tetragonal ScGaAl₂ (space group P4/mmm) was studied in DFT (r2SCAN), where its 3p-projected electron count per Al site in the occupied bands equals 2.1 and its band center ε_3p − EF of occupied Al states equals -3.88 eV.